Computed values

Sc-Hf-Rh compound ScHf2Rh3 [P4/mmm]
functional: r2SCAN
formation energy from the elements: -1.0 eV atom⁻¹

Tl2EuCl8 [P2/c]
functional: r²SCAN+rVV10
formation energy from the elements: -1.4 eV atom⁻¹